First-principles data

r2SCAN+rVV10 predicts that DyLiRb2Br6 (Fm-3m, #225) has a bulk elastic modulus of 23 GPa.